Computed values

r²SCAN and r²SCAN+rVV10 run on KAl2(PO4)2F·4H2O (space group Pba2, no. 32) finished: static dielectric constant ε0 = 5.6